First-principles data

| crystal | symmetry | case | method | remark | result |
|---|---|---|---|---|---|
| ordered CdSe₀.₅Te₀.₅ | Cm | ε_biax = -1% in the (001) plane | PET-OMAD-S (machine-learned potential) | - | volume 31 Å³/atom |
| FeCr3S8 | R-3 | - | MACE-MPA-0 (machine-learned potential) | - | E_form -0.5 eV per atom |
| Ga2AlN3 | P63mc | - | DFT (LDA) | doubtful: it includes the strain energy of another functional's geometry | relative energy vs. the P3m1 ordering with 17% heteroatomic pairs 0.023 meV/atom |
| Zr₂AlKO₆ | Amm2 | space group Cm before optimization | DFT-r2SCAN | - | computed band gap 3.6 eV |
| Pb₃La₅Br | P6₃/mcm | - | DFT-HSE06 | - | computed band gap 0.0 eV |
| WTi₂CN₂ | Imm2 | - | DFT-PBEsol | - | volume 10 Å³/atom |
| lead monoselenide | - | ultrathin sheet, +4.8% equibiaxial in-plane strain | optB88-vdW | - | electron affinity 3.6 eV |
| HfZrO4 | Pc | -1.5% biaxial strain in the (001) plane | DFT-PBEsol | - | maximum first-shell O–neighbour separation r_max 2.231 Å; strain component in the direction normal to (001) 1.042 % |